Calculated properties

monoclinic trilithium tantalate in P2/c, ion: H, by: interstitial, directions: 3 / HSE06 (on a learned potential's structures, which DFT didn't relax again where its forces were small, with any size correction from that potential's own relaxations, and in HSE06's lattice) / E_m (H_i, 3D, HSE06): 0.72 eV
Si15C12N4 in I-43m, neutral N vacancy, N-rich / r2SCAN meta-GGA / defect formation enthalpy ΔH_f: 4.73 eV
orthorhombic CuTaO3 in Pnma / r2SCAN meta-GGA / crystallographic density D_x: 8.66 g/cm^3 / energy relative to the most stable decomposition products: 98 meV/atom / cohesive energy (E_coh): 6.26 eV/atom
orthorhombic ZrAsN in Cmcm / r2SCAN meta-GGA / compression modulus: 106 GPa
orthorhombic ThNiGe2 in Cmcm, (001)-oriented surface, spin-paired calculation / r2SCAN meta-GGA / work function: 3.88 eV
monoclinic Bi6MoO9Cl6 in Pc / r2SCAN+D4 / heat of formation: -1.56 eV/atom
LiSn2Te3 in Immm / r2SCAN+rVV10 / total magnetic moment per atom: 0.00 Bohr magnetons per atom
rhombohedral Hf3Zr3Mo4N6S8Br4F2 in R3 / r2SCAN meta-GGA / heat of formation: -1.71 eV/atom
cubic BaIr4Bi12 in Im-3 / r2SCAN+rVV10 / crystallographic density D_x: 12.10 g/cm^3 / energy relative to the most stable decomposition products: -4 meV/atom / cohesive energy (E_coh): 3.91 eV/atom
cubic argentous oxide in Pn-3m, (221)-oriented surface / r2SCAN meta-GGA / E_surf: 0.66 J m-2
rhombohedral AgNiVO4 in R-3 / r2SCAN+rVV10 / calculated band gap: 2.02 eV
ThCr2Si2-type GdIr2Si2, H_{i} / r2SCAN meta-GGA / interstitial hydrogen binding energy: -0.65 eV / volume change on inserting one H atom: 2.4 Å^3 / change in total magnetic moment of the cell on adding one H atom: 0.03 μB
orthorhombic TcCd7As16 in I222 / r2SCAN+rVV10 / maximum on-site magnetic moment: 2.00 μB / saturation magnetic polarisation J_s: 0.00 T / energetic preference for ferromagnetism over the lowest-lying alternative ordering: -4 meV per magnetic atom
rhombohedral lanthanum(III) oxide in R-3m / r2SCAN meta-GGA / crystallographic density D_x: 6.59 g/cm^3 / energy relative to the most stable decomposition products: 35 meV/atom / cohesive energy (E_coh): 6.92 eV/atom; vs experiment: La2O3 (P-3m1): cohesive energy 6.98 eV per atom (atomization enthalpy at 298 K, from measured heats, thermochemical cycle); La2O3 (hexagonal, P-3m1): density 6.51 g/cm³ (X-ray)
tetragonal Zr2SiAsS2 in P-4m2 / r2SCAN meta-GGA / shear modulus of elasticity: 60 GPa / Young's modulus (Y): 156 GPa
trigonal Mg9W12(OH)2S24Br16 in P3, (0001)-oriented surface, terminated at a different atomic plane / r2SCAN meta-GGA / E_surf: 0.02 J m-2